When Pt3GaO8 (space group R-3m) is calculated with r²SCAN+rVV10, the absorption of a small sphere in water (400 to 700 nm) is 2.6 μm²/μm³ and the absorption of a small sphere in water (700 to 1350 nm) is 3.8 μm²/μm³.

When KTl2NbO4 (space group Pmn21) is calculated with r²SCAN+rVV10, the hole density of states mass is 4.1 m_e, the effective density of valence states at 300 K is 2.1e+20 per cm³ and the distance to the next valence band is 0.53 eV.

We ran DFT (r2SCAN) on VCo8 (space group I4/mmm) and found that its electrons per atom (filled shells, V 3d) is 3.9, its band centre from the Fermi level (filled shells, V 3d) is -2.80 eV, its electrons per atom (filled shells, Co 3d) is 7.8 and its band centre from the Fermi level (filled shells, Co 3d) is -2.94 eV.

We ran DFT (r2SCAN) on Hf3In (space group I4/mmm) and found that its bulk modulus is 110 GPa.

When NbAlB4 (space group Immm) is calculated with DFT (r2SCAN), the shear modulus is 178 GPa, the Young's modulus is 428 GPa, the Poisson ratio is 0.20, the density is 5.06 g/cm³, the hydrostatic bulk modulus is 235 GPa and the universal anisotropy index is 0.35.

We ran DFT (r2SCAN) on SnCO3 (space group Pnma) and found that its electron density of states mass is 2.3 m_e, its effective density of conduction states at 300 K is 8.6e+19 per cm³, its distance to the next conduction band is 0.14 eV, its hole mass is 1.3 m_e, its hole density of states mass is 3.1 m_e and its effective density of valence states at 300 K is 1.4e+20 per cm³.

When AcPuO5 (space group Immm) is calculated with r²SCAN shifted to the HSE06 gap, the onset of direct absorption at 1 per μm is 3.16 eV, the calculated onset above band gap is 0.21 eV, the onset of direct absorption at 10 per μm is 3.28 eV, the direct absorption at 589 nm is 0.00 per μm and the efficiency of an ideal solar cell 0.5 μm thick by direct absorption is 3.0 %.

We ran r²SCAN+rVV10 shifted to the HSE06 gap on SrLaAuTe2S (space group Cmcm) and found that its calculated onset above band gap is 0.33 eV, its onset of direct absorption at 10 per μm is 2.44 eV, its direct absorption at 589 nm is 4.1 per μm and its efficiency of an ideal solar cell 0.5 μm thick by direct absorption is 25.0 %.